Calculated properties

| Compound | Functional | Remark | Electronic dielectric constant | Static dielectric constant |
|---|---|---|---|---|
| amorphous Ta76Nb24 oxide | r²SCAN+rVV10 | a learned potential made the glass | 4.35 | 22.4 |
| amorphous boron-carbon-nitrogen-hydrogen (49 at.% B, 24 at.% C, 10 at.% N and 17 at.% H, 2.634 g/cc) | r²SCAN+rVV10 | a learned potential made the glass; the glass is under strong stress | 11.5 | 17.7 |
| amorphous silicon magnesium calcium oxynitride (Mg/(Si+Mg+Ca) = 0.27, Ca/(Si+Mg+Ca) = 0.09, N/(N+O) = 0.23) | r²SCAN+rVV10 | a learned potential made the glass | 2.84 | 7.63 |
| a-Ta0.9Ti0.1O2.45 | r²SCAN+rVV10 | a learned potential made the glass | 4.34 | 20.9 |
| a-ZnInGaOx (Zn:In:Ga = 43:33:24) | r²SCAN+rVV10 | a learned potential made the glass | 4.21 | 14.2 |
| a-La0.49Hf0.31Al0.2O1.66 | r²SCAN+rVV10 | a learned potential made the glass | 4.01 | 22.4 |
| a-Se0.44Sb0.34As0.22 | r²SCAN+rVV10 | a learned potential made the glass | 12.6 | 26.4 |
| amorphous Al43Ti36Hf21 oxide | r²SCAN+rVV10 | a learned potential made the glass | 4.27 | 17.2 |
| a-Al0.36Ge0.3Zr0.19La0.15O1.75 | r²SCAN+rVV10 | a learned potential made the glass | 3.49 | 14.0 |
| amorphous aluminum hafnium oxynitride (Hf/(Al+Hf) = 0.21, N/(N+O) = 0.46) | r²SCAN+rVV10 | a learned potential made the glass | 4.07 | 13.2 |
| amorphous hafnium zirconium oxide (Zr/(Hf+Zr) = 0.38) | r²SCAN+rVV10 | a learned potential made the glass | 4.46 | 21.9 |
| amorphous silicon yttrium oxynitride (Y/(Si+Y) = 0.05, N/(N+O) = 0.7) | r²SCAN+rVV10 | a learned potential made the glass | 3.64 | 8.09 |
| amorphous silicon calcium oxynitride (Ca/(Si+Ca) = 0.21, N/(N+O) = 0.32) | r²SCAN+rVV10 | a learned potential made the glass | 2.96 | 7.64 |
| a-In0.59Hf0.24Si0.17O1.7 | r²SCAN+rVV10 | a learned potential made the glass | 3.90 | 14.9 |
| a-Se0.42As0.4Ge0.18 | r²SCAN+rVV10 | a learned potential made the glass | 9.12 | 12.2 |
| amorphous B47Al33Si20 oxynitride with 45% N | r²SCAN+rVV10 | a learned potential made the glass | 3.00 | 6.35 |
| a-La0.58Zr0.42O1.71 | r²SCAN+rVV10 | a learned potential made the glass | 4.40 | 25.6 |
| amorphous hafnium aluminum oxynitride (Al/(Hf+Al) = 0.07, N/(N+O) = 0.31) | r²SCAN+rVV10 | a learned potential made the glass | 5.37 | 22.7 |
| a-Si0.81Al0.12B0.07O1.9 | r²SCAN+rVV10 | a learned potential made the glass; the cells have voids | 2.13 | 3.91 |
| a-Sn0.36In0.28Zn0.18Zr0.18O1.68 | r²SCAN+rVV10 | a learned potential made the glass | 4.38 | 16.4 |
| a-Ti0.65Zr0.35Ox | r²SCAN+rVV10 | a learned potential made the glass | 5.35 | 29.9 |
| a-Zr0.37La0.36Hf0.27O1.82 | r²SCAN+rVV10 | a learned potential made the glass | 4.42 | 24.6 |
| amorphous In54Sn31Zr15 oxide | r²SCAN+rVV10 | a learned potential made the glass | 4.38 | 17.4 |
| amorphous Sn64In36 oxide | r²SCAN+rVV10 | a learned potential made the glass | 4.31 | 15.2 |